First-principles data

When O6Pt2Ti [P4_2/mnm, No. 136] is calculated with r2SCAN+U, Reuss's bound at 300 K, the Reuss bulk modulus at 300 K by r2SCAN+U is 245.6 GPa.
When AlBe3CuO5 [R3m, No. 160] is calculated with r2SCAN+U, Reuss's bound at 300 K, the Reuss bulk modulus at 300 K by r2SCAN+U is 198.1 GPa.
When O6Ta2Ti [P4_2/mnm, No. 136] is calculated with r2SCAN+U, Reuss's bound at 300 K, the Reuss bulk modulus at 300 K by r2SCAN+U is 196.4 GPa.
When low-temperature 2H-BaMnO3 is calculated with r2SCAN+U, Reuss's bound at 300 K, the Reuss bulk modulus at 300 K by r2SCAN+U is 73.2 GPa.